DFT results

Crystal	System	Functional	Result
gaseous 1,3-C4F6	name: hexafluoro-1,3-butadiene	ωB97M-V//ωB97X-D3(BJ)	positive-ion energy change on relaxing from the neutral's geometry -0.97 eV
gaseous c-C6H12	name: cyclohexane	ωB97M-V//ωB97X-D3(BJ)	positive-ion energy change on relaxing from the neutral's geometry -0.59 eV
gaseous GeMe3(O2CH)	name: (formato)trimethylgermane	ωB97M-V//ωB97X-D3(BJ)	positive-ion energy change on relaxing from the neutral's geometry -1.13 eV
gaseous AlCl2	name: aluminium dichloride	ωB97M-V//ωB97X-D3(BJ)	positive-ion energy change on relaxing from the neutral's geometry -1.00 eV; energy of the relaxed anion relative to the anion at the neutral geometry -0.52 eV